[rSCAN] Ti6VSiC4 (P-6m2): DOS near EF (about ±0.4 eV) = 0.431 states/eV per atom, spin polarisation in the vicinity of the Fermi level = 13.69 %, maximum local spin moment = 1.613 Bohr magnetons
[LAK] MoWN2 (P-6m2), P-6m2 order with 8% unlike pairs: DOS near EF (about ±0.4 eV) = 0.551 states/eV per atom
[r2SCAN] Fe7Co6Ni (P2/m), -0.5% biaxial strain in the (001) plane: DOS near EF (about ±0.4 eV) = 0.528 states/eV per atom, spin polarisation in the vicinity of the Fermi level = -50.47 %, maximum local spin moment = 3.095 Bohr magnetons
[r2SCAN+rVV10] ordered ZrS0.25Se0.25Te1.5 (Pm, No. 6) (remark: doubtful): DOS near EF (about ±0.4 eV) = 0.334 states/eV per atom
[r2SCAN+SOC] Ge3Si7TaW4 (Cm, No. 8): DOS near EF (about ±0.4 eV) = 0.227 states/eV per atom
[PBE+D3(BJ)] S8SnTiZr2 (P2/m, No. 10), uniaxial strain ε = -0.75% along [100]: DOS near EF (about ±0.4 eV) = 0.125 states/eV per atom, elastic strain energy = 0.487 meV per atom, stress along the uniaxial loading direction (positive for tension) = -0.906 GPa
[r2SCAN+D3(BJ)] AlAs2B (Amm2, No. 38): DOS near EF (about ±0.4 eV) = 0.082 states/eV per atom
[PBE] ordered ReS1.25Se0.75 (Cm, No. 8): DOS near EF (about ±0.4 eV) = 0.288 states/eV per atom
[PBEsol] W2CrO9 (P4/mmm): DOS near EF (about ±0.4 eV) = 0.362 states/eV per atom, spin polarisation in the vicinity of the Fermi level = -12.95 %, maximum local spin moment = 0.160 Bohr magnetons
[r2SCAN] LiNb2O5 (Pnma) (remark: doubtful: a missing or small moment may come from starting with too little spin, or none): DOS near EF (about ±0.4 eV) = 0.430 states/eV per atom
[LDA] Pd5In3 (Pbam), +1% biaxial strain in the (010) plane: DOS near EF (about ±0.4 eV) = 0.353 states/eV per atom
[vdW-DF-cx] MoS10Sn4 (P-3m1, No. 164), at a pressure of 2 GPa (remark: doubtful: the average over energy may be far from the value at the Fermi level itself, and can even change the other way): DOS near EF (about ±0.4 eV) = 0.195 states/eV per atom
[PBEsol] WTi3O8 (Cm), -1.6% biaxial strain in the (001) plane: DOS near EF (about ±0.4 eV) = 0.223 states/eV per atom, elastic strain energy = 6.446 meV per atom, average in-plane normal stress (+ tensile, − compressive) = -5.682 GPa
[r2SCAN+D3(BJ)] Ga2NP (Amm2): DOS near EF (about ±0.4 eV) = 0.079 states/eV per atom
[r2SCAN] SeTi (Pnma, No. 62): DOS near EF (about ±0.4 eV) = 0.549 states/eV per atom
[vdW-DF] I4Sb (Imma, No. 74) (remark: doubtful): DOS near EF (about ±0.4 eV) = 0.764 states/eV per atom
[PBE] Fe2RbSe3 (Cmcm, No. 63), lattice fixed to that of CsFe2Se3 (remark: doubtful): DOS near EF (about ±0.4 eV) = 0.675 states/eV per atom
[r2SCAN] ordered PdGe0.125Si0.875 (Pm, No. 6): DOS near EF (about ±0.4 eV) = 0.259 states/eV per atom
[GFN1-xTB (tight binding)] C8Si7Ta (P3m1, No. 156): DOS near EF (about ±0.4 eV) = 0.167 states/eV per atom
[LAK] NbTi3O8 (P63mc) (remark: doubtful): DOS near EF (about ±0.4 eV) = 0.320 states/eV per atom
[rSCAN] Bi2Y (Cmce, No. 64): DOS near EF (about ±0.4 eV) = 0.378 states/eV per atom
[PBE] ordered W0.75Mo0.25 (P2/m, No. 10): DOS near EF (about ±0.4 eV) = 0.522 states/eV per atom
[PBE+D3(BJ)] Mo3ReS8 (Imm2), at 3 GPa: DOS near EF (about ±0.4 eV) = 0.241 states/eV per atom
[LDA] NbO8Zr3 (Pmmm, No. 47) (remark: doubtful): DOS near EF (about ±0.4 eV) = 0.327 states/eV per atom
[PW91] Al8Cu3Ir (C222, No. 21), (001) biaxial strain, ε = +1%: DOS near EF (about ±0.4 eV) = 0.388 states/eV per atom
[optB88-vdW] Al8Cu3Ni (C2, No. 5): DOS near EF (about ±0.4 eV) = 0.366 states/eV per atom
[PBEsol] C6MoTa5 (C2/m, No. 12), at a pressure of 5 GPa: DOS near EF (about ±0.4 eV) = 0.339 states/eV per atom
[LDA] AlAs6B5 (Amm2, No. 38) (remark: doubtful): DOS near EF (about ±0.4 eV) = 0.062 states/eV per atom
[PBEsol] MoNbPt4Si6 (Pm, No. 6), uniaxial strain ε = -1.5% along [010]: DOS near EF (about ±0.4 eV) = 0.227 states/eV per atom, elastic strain energy = 2.029 meV per atom, stress along the uniaxial loading direction (positive for tension) = -2.957 GPa
[GFN1-xTB (tight binding)] TiMo2NbS8 (P3m1), +2% biaxial strain in the (0001) plane, other dimensions held: DOS near EF (about ±0.4 eV) = 0.460 states/eV per atom, elastic strain energy = 7.646 meV per atom, average in-plane normal stress (+ tensile, − compressive) = 3.303 GPa
[PBEsol] Al3CoIr2 (C2/m, No. 12), uniaxial strain ε = -2.4% along [010]: DOS near EF (about ±0.4 eV) = 0.306 states/eV per atom, spin polarisation in the vicinity of the Fermi level = 13.48 %, maximum local spin moment = 0.289 Bohr magnetons, elastic strain energy = 5.661 meV per atom, stress along the uniaxial loading direction (positive for tension) = -6.231 GPa
[PW91] CCo2SW2 (Pmn21, No. 31), uniaxial strain ε = +3% along [010]: DOS near EF (about ±0.4 eV) = 0.580 states/eV per atom